DFT results

HSE06 ΔSCF on r2SCAN+rVV10 geometries predicts that a surface Hf atom (bonded to 5 O and H; 0.9 Å below the adsorbate-free surface's top heavy atom) beside reacted trisilylamine (split into H8NSi3 (on Hf and O) and H (on Hf)) on bare m-HfO2(001) surface (adsorption density 0.95 nm⁻²) (remark: its lab check passed, but had no case like this; the surface is metastable, as it has a lower form; other products may be lower; less sure for a transition metal in a compound) has a Hf 4f7/2 chemical shift referenced to the substrate's own Hf 4f7/2 line of -0.27 eV.